orthorhombic CuFeGe [Cmcm, No. 63], on the lattice of FeCuSi; HSE06; theoretical bandgap energy: 0.00 eV
trigonal Al$_{3}$As$_{2}$InP$_{2}$ [P3m1, No. 156], -1% uniaxial strain along [11-20]; LDA; theoretical bandgap energy: 1.36 eV
tetragonal BaNiP$_{4}$Pd [I$\bar{4}$m2, No. 119], -0.5% uniaxial strain along [100]; HSEsol; V/N: 18.0 A^3/atom
alpha-O, started as C2/m; PBEsol+SOC; largest local magnetic moment (spin contribution): 0.805 μB; magnitude of the largest atomic orbital magnetic moment: 0.001 μB
CaAuBi [P63/mmc]; SevenNet-0 (machine-learned potential); formation energy from the elements: -0.66 eV atom⁻¹
RaSrSTe [Cm]; PET-MAD-S 1.6 (machine-learned potential); G$_{Hill}$: 18.58 GPa; VRH Young's modulus: 48.18 GPa; max. Γ phonon freq. (computed cell): 235.8 cm⁻¹; total-energy difference E − E(ordered R3m): 23.54 meV atom⁻¹; ν$_{VRH}$: 0.296; v$_{L}$ (polycrystal): 3.461 km/s
InTlCl6 [R-3]; SevenNet-0 (machine-learned potential); formation energy from the elements: -0.91 eV atom⁻¹
tetragonal Cu$_{2}$Sc$_{2}$Sn [P4/mbm, No. 127]; PBEsol; V/N: 17.4 A^3/atom
monoclinic AsGa$_{2}$In$_{2}$N$_{3}$ [Pm, No. 6]; r2SCAN; mean density of states in a window of roughly ±0.2 eV centred on E$_{F}$: 0.101 states/eV per atom
rhombohedral LaO$_{6}$Sr$_{2}$Ta [R$\bar{3}$, No. 148]; HSE06; ρ: 6.456 g/cm^3; mean nearest-neighbor separation: 2.137 Å; cell parameter a: 6.052 Å; cell length c: 14.38 Å; ⟨d⟩ from the Sr site to its 6 NNs: 2.628 Å
monoclinic AsBrTe [P2$_{1}$/m, No. 11]; rev-vdW-DF2; theoretical direct band gap: 0.754 eV
hexagonal GeNi$_{3}$SiTi [P$\bar{6}$m2, No. 187], at 2 GPa; vdW-DF2; mean density of states in a window of roughly ±0.2 eV centred on E$_{F}$: 0.774 states/eV per atom
CF2OS [P21/c]; rVV10; ρ: 2.139 g/cm^3; mean nearest-neighbor separation: 1.410 Å; b lattice parameter: 9.246 Å; angle between the a and c axes of the conventional cell: 117.2 deg; d$_{avg}$ (F site to first-shell neighbours): 1.509 Å
monoclinic C$_{8}$H$_{6}$Se$_{2}$ [P2$_{1}$/c, No. 14]; PBEsol+D3(BJ) (remark: doubtful: it includes the strain energy of another functional's geometry); formation energy from the elements: 0.17 eV atom⁻¹
hexagonal AsC$_{2}$SeV$_{4}$ [P$\bar{6}$m2, No. 187]; r2SCAN; formation energy from the elements: -0.66 eV atom⁻¹
monoclinic Ge$_{2}$H$_{8}$N$_{2}$ [P2$_{1}$/c, No. 14], at 2 GPa; LDA; V/N: 8.7 A^3/atom